Formula  Symmetry  System  Theory  Result
Hf2MgO5  Cmcm  biaxial ε∥ = +0.5%, (010) plane  DFT (PBEsol)  maximum first-shell Hf–neighbour separation r_max 2.222 angstrom; out-of-plane strain normal to (010) -0.401 %
TiHfGe2  Pmma  -  DFT (PBE)  maximum first-shell Hf–neighbour separation r_max 2.702 angstrom
ScHf2Nb  Pmm2  -0.75% biaxial strain in the (001) plane  DFT (PBE)  maximum first-shell Hf–neighbour separation r_max 3.297 angstrom; out-of-plane strain normal to (001) 0.749 %
HfMgSi2O7  C2  [010] axis strained uniaxially by +3%  DFT (PBE)  maximum first-shell Hf–neighbour separation r_max 2.138 angstrom; average strain perpendicular to the loading direction -0.936 %
HfGe2SiO8  Pm  biaxial ε∥ = -1.6%, (001) plane  DFT (PBEsol)  maximum first-shell Hf–neighbour separation r_max 2.102 angstrom; out-of-plane strain normal to (001) 1.752 %
HfZrTi2O8  Pm  +0.8% biaxial strain in the (001) plane  DFT (PBE)  maximum first-shell Hf–neighbour separation r_max 2.079 angstrom; out-of-plane strain normal to (001) -1.237 %
WHfO4  Pmn21  -  DFT (PBE)  maximum first-shell Hf–neighbour separation r_max 2.132 angstrom
PtHfSe4  P2/m  biaxial ε∥ = -3%, (100) plane  PBE+D3(BJ)  maximum first-shell Hf–neighbour separation r_max 2.650 angstrom; out-of-plane strain normal to (100) 2.765 %
VTi2Hf2N5  C2/m  biaxial ε∥ = +1%, (001) plane  r2SCAN meta-GGA  maximum first-shell Hf–neighbour separation r_max 2.274 angstrom; out-of-plane strain normal to (001) -0.653 %
HfGeO4  Pmn21  biaxial ε∥ = +1.6%, (001) plane  DFT (PBEsol)  maximum first-shell Hf–neighbour separation r_max 2.075 angstrom; out-of-plane strain normal to (001) -2.446 %
HfGeSi2O8  Pm  -1.5% biaxial strain in the (010) plane  DFT (PBEsol)  maximum first-shell Hf–neighbour separation r_max 2.066 angstrom; out-of-plane strain normal to (010) 1.027 %
HfTiSi2  P21/m  -1.2% biaxial strain in the (001) plane  r2SCAN meta-GGA  maximum first-shell Hf–neighbour separation r_max 2.822 angstrom; out-of-plane strain normal to (001) 1.038 %